Computed values

gadolinium tungsten oxide (Gd2W4O15) (P2_1/c, monoclinic) by DFT (r2SCAN) → magnetic moment per atom 0.00 μB/atom
VO2F (Pnma) by r2SCAN+rVV10 (remark: without LO-TO splitting) → highest optical phonon frequency at Γ 1052 cm^-1
Ca3Co4Sn13 (Pm-3n) by DFT (r2SCAN) (remark: without LO-TO splitting) → highest optical phonon frequency at Γ 223 cm^-1
Ba2Fe2OSe2F2 (I4/mmm) by DFT (r2SCAN) → E_above_hull 31 meV atom⁻¹, atomisation energy per atom 4.88 eV atom⁻¹, density 5.78 g/cm^3
rhombohedral LaGaO3, valence-band holes by r2SCAN+SOC → peak thermoelectric power factor per relaxation time at 300 K 48 ×10¹⁰ W/(m K² s), peak thermoelectric power factor per relaxation time at 600 K 77 ×10¹⁰ W/(m K² s), peak thermoelectric power factor per relaxation time at 900 K 90 ×10¹⁰ W/(m K² s)
Nd2Si2O7 (P21/c) by DFT (r2SCAN) → static dielectric constant κ 12.4
iron zirconium chloride (FeZr6Cl14) (Cmce, orthorhombic) by r2SCAN+rVV10 (remark: without LO-TO splitting) → highest optical phonon frequency at Γ 380 cm^-1
yttrium aluminum carbide (YAlC) (Cmcm, orthorhombic) by r2SCAN+rVV10 → mean Y on-site force constant 180 N/m, mean Al on-site force constant 153 N/m, mean C on-site force constant 185 N/m
NaNbN2 (R-3m) by r2SCAN+SOC → undoped thermopower S at 600 K with relaxation time inversely proportional to the DOS 445 μV K⁻¹, undoped thermopower S at 900 K with relaxation time inversely proportional to the DOS 198 μV K⁻¹
cadmium zinc selenide (CdZnSe2) (Cm, monoclinic), valence-band holes by r2SCAN+SOC → S (600 K, doping 1e+18 cm⁻³) 601 μV K⁻¹, S (600 K, doping 1e+19 cm⁻³) 405 μV K⁻¹, S (600 K, doping 1e+20 cm⁻³) 222 μV K⁻¹, S (600 K, doping 1e+21 cm⁻³) 90 μV K⁻¹
Ga2Ti5N3 (R-3m) by DFT (r2SCAN) → total e–ph coupling constant 0.55, relative contribution of the three lowest phonon branches to λ 8 %, superconducting transition temperature 3.8 K, superconducting Tc from anisotropic theory 7.0 K, McMillan superconducting critical temperature 4.4 K, Allen–Dynes Tc 4.5 K
Pr2TiO5 (Pnma), at 300 K by DFT (r2SCAN) → frequency ω at which the normalized cumulative κL of 100 nm grains reaches 50% 74 cm^-1, frequency ω at which the normalized cumulative κL of 100 nm grains reaches 90% 263 cm^-1